Simulation summary

Within HSE, monoclinic Ga₂S₂Te (010) [Cc] (t_film = 13.9 Å) is found to have a mean distance to the closest neighbouring atom of 2.306 Å, a height difference between the highest and lowest nuclei in the film of 13.39 Å and a smallest interatomic separation of 2.071 Å. The (11-20) surface of RuRhCoAl3 [P3m1] (4.1 Å film) was studied in HSE, where its DOS within ~0.2 eV of E_F equals 0.463 states/eV per atom, its spin polarization around the Fermi energy equals -7.14 % and its highest spin magnetic moment among all atomic sites equals 2.010 Bohr magnetons. Within HSE, monoclinic Pt₃S₂Se₂Te₂ (110) [C2/m] (t_film = 11.0 Å) is found to have a DOS within ~0.2 eV of E_F of 0.281 states/eV per atom. A neutral N interstitial in Mg9In2Al [P4/mmm] (48-atom cell, from the pure elements) was studied in GGA-PBEsol, where its formation enthalpy equals -0.8 eV. A neutral vacant C site (site 6 of 6) in monoclinic Nb₃WV₂C₆ [Pm] (simulation box of 24 atoms) was studied in r²SCAN, where its DOS within ~0.4 eV of E_F equals 0.454 states/eV per atom. A Ga substitutional on Ge in kesterite Cu₂ZnGeTe₄ (1/5 substitution) was studied in GGA-PBEsol, where its substitution energy E_sub equals -0.7 eV. Within r²SCAN, a Pt substitutional on Ni in tetragonal Ru₃NiAl₄ [I4/mmm] (1/4 substitution) is found to have a substitution energy E_sub of -1.1 eV. A 2D form of Pt₃TeS₄Se was studied in optB86b-vdW, where its theoretical maximum gap around the Fermi energy equals 1.481 eV and its theoretical gap between the highest occupied and lowest unoccupied levels equals 1.481 eV. Within PET-MAD-S 1.6 (machine-learned potential), monoclinic Cu₄Cd₂Si₂TeSe₇ [Cm] is found to have a polycrystalline shear modulus in the Voigt-Reuss-Hill approximation of 18.78 GPa, a polycrystalline Young's modulus (Hill) of 50.63 GPa, a maximum zone-centre vibrational frequency of the computational cell of 386.7 cm-1, a mixing enthalpy with respect to Aem2 Cu₂CdSiTe₄ and Aem2 Cu₂CdSiSe₄ of 5.590 meV/atom, an isotropic Poisson ratio (VRH) of 0.348 and a speed of sound (longitudinal, polycrystalline) of 3.877 km/s. The (100) surface of OsAl2 [I4/mmm] (9.5 Å film) was studied in TASK (remark: doubtful), where its WF equals 3.8 eV. Within GGA-PBEsol, tetragonal GdPdSb₂ [P4/nmm] is found to have a theoretical energy band gap of 0.0 eV. Within HISS, the (100) surface of Zn2GaNO2 [Cmc21] (4.8 Å film) is found to have a VBM depth below vacuum of 6.6 eV. Within r²SCAN, monoclinic TlHClBr [Cm] (remark: doubtful) is found to have a harmonic mean of the directional hole effective masses of 2.715 mₑ. hexagonal Nb₄AuAlC₂ (112̄0) [P6̄m2] (t_film = 6.2 Å) was studied in r²SCAN, where its mean distance to the closest neighbouring atom equals 2.243 Å, its height difference between the highest and lowest nuclei in the film equals 4.615 Å and its smallest interatomic separation equals 2.030 Å. Within r²SCAN, the (110) surface of tetragonal yttrium tantalate (YTaO₄) [I4₁md] (t_film = 7.3 Å) is found to have a CBM depth below vacuum of 3.3 eV. A neutral Se interstitial in rhombohedral TiSn₃S₇Se [R3m] (24-atom supercell, elemental reference states) was studied in PET-OMat-S+D3(BJ) (machine-learned potential), where its formation enthalpy equals 1.0 eV. Within AM05, Mg substituting for Si (site 3 of 4) in SiGe [R3] (1 in 24) (remark: doubtful: it includes the strain energy of another functional's geometry) is found to have a substitution energy E_sub of 1.6 eV. Within MACE-MPA-0 (machine-learned potential), Ba2ZrMnO6 [Fm-3m] (remark: not the ground state) is found to have a bulk modulus of 132 GPa. Within HSE, tetragonal copper aluminate (CuAl₂O₄) [I4₁/amd] is found to have a highest spin magnetic moment among all atomic sites of 0.825 Bohr magnetons. Within GGA-PBEsol, a neutral vacant W site in trigonal NbWSiC₃ [P3m1] (24-atom supercell, elemental reference states) is found to have a formation enthalpy of 3.4 eV. A neutral vacant vanadium site (14-fold site) in tetragonal V₅B₂Ge [I4/mcm] (simulation box of 32 atoms) was studied in HSE, where its DOS within ~0.4 eV of E_F equals 0.332 states/eV per atom. Within WC, neutral Cu on the In site in orthorhombic Cu₂InAlO₄ [Pmma] (simulation box of 32 atoms) (remark: doubtful: the moment doesn't fit the electron count, so bands are partly filled on this k-mesh) is found to have a net μ_spin per cell of 1.577 Bohr magnetons and a highest spin magnetic moment among all atomic sites of 0.601 Bohr magnetons. An Ag substitutional on Hg (site 1 of 3) in monoclinic Cd₅Hg₃Se₄Te₄ [Pm] (1/6 substitution) was studied in MACE-MPA-0 (machine-learned potential), where its substitution energy E_sub equals 0.1 eV. Within r2SCAN+D4, a Te substitutional on Se (site 2 of 2) in monoclinic InGa₅Se₂S₄ [Cm] (1/6 substitution) is found to have a theoretical maximum gap around the Fermi energy of 1.559 eV and a theoretical gap between the highest occupied and lowest unoccupied levels of 1.559 eV.